Calculations on tetragonal RbTl4AgO2S (space group No. 123) with PBEsol yield a cell volume per atom of 27.7 Å^3/atom.
With PBEsol, we obtain for NbCr2Mn3Ru6 (space group C2/m) a cell volume per atom of 13.3 Å^3/atom.
With PBEsol, we obtain for orthorhombic CdHg3STe3 (space group No. 38) a cell volume per atom of 32.1 Å^3/atom.
Calculations on monoclinic CsKAs2F8 (space group No. 5) with PBEsol yield a cell volume per atom of 18.9 Å^3/atom.